With rev-vdW-DF2, we obtain for Al substituting for Ga in Sr5Ga2Bi in Fmmm (1 in 8) a density of states within about 0.4 eV of the Fermi level of 0.842 states/eV per atom.
With r2SCAN+SOC, we obtain for Y incorporated on the La sublattice in LaRhP in I4$_{1}$md, no. 109 (1 in every 10 substituted) a density of states within about 0.4 eV of the Fermi level of 0.534 states/eV per atom.
With r2SCAN+SOC, we obtain for a neutral Mo-on-Nb antisite in NbW$_{5}$Mo$_{2}$ in I4/mmm, no. 139 (calculated in a cell of 32 atoms) a density of states within about 0.4 eV of the Fermi level of 0.416 states/eV per atom.
Calculations on a neutral Au vacancy (site 4 of 6) in BaAu$_{12}$ in C2/m, no. 12 (calculated in a cell of 26 atoms) with GGA-PBEsol yield a density of states within about 0.4 eV of the Fermi level of 0.254 states/eV per atom.
Calculations on a neutral W vacancy (site 3 of 3) in W2MoN3 in P1 (36-atom cell) with LDA yield a density of states within about 0.4 eV of the Fermi level of 0.455 states/eV per atom.
With HSE, we obtain for Zr incorporated on the Hf sublattice (site 2 of 2) in Hf$_{3}$TaRu$_{4}$ in P4/mmm, no. 123 (1 in every 12 substituted) a density of states within about 0.4 eV of the Fermi level of 0.422 states/eV per atom.
Calculations on Ge incorporated on the Co sublattice in L21 Co$_{2}$FeSi (1 in every 16 substituted) with GGA-PBEsol yield a density of states within about 0.4 eV of the Fermi level of 1.040 states/eV per atom, a spin polarisation near the Fermi level of -63.60 %, a net spin moment of the cell of 39.04 μB and a largest spin moment on one atom of 2.701 μB.
Calculations on Sn incorporated on the Bi sublattice in CaCuBi in P4/nmm, no. 129 (1 in every 8 substituted) with r2SCAN+SOC yield a density of states within about 0.4 eV of the Fermi level of 0.155 states/eV per atom.